Simulation summary

According to r2SCAN ΔSCF on r2SCAN+rVV10 geometries, an N atom (bonded to 2 C and Hf, and to Rh of the surface; one of 3 alike) of intact adsorbed HfCp(NMe2)3 on clean Rh(111) (1.01 nm⁻² coverage) (remark: not checked against measurements) has a ΔBE(N 1s) vs. N bonded to 2 C and Hf in HfCp(NMe2)3(g) (adsorbate-free surface work function added) of 1.24 eV, an initial-state part of the N 1s shift (relative to N bonded to 2 C and Hf in gaseous HfCp(NMe2)3, after adding the adsorbate-free surface's work function) of 3.57 eV and a final-state (screening) part of the N 1s shift (relative to N bonded to 2 C and Hf in gaseous HfCp(NMe2)3, after adding the adsorbate-free surface's work function) of -2.33 eV.
According to PBEsol ΔSCF on r2SCAN+rVV10 geometries, an N atom (bonded to 2 C and Zr) of intact adsorbed Zr(NEtMe)4 on bare α-Al2O3(0001) (coverage 0.73 per nm²) (remark: not checked against measurements) has a N 1s core-level shift (CLS) referenced to N bonded to 2 C and Zr in a free Zr(NMeEt)4 molecule of 0.09 eV.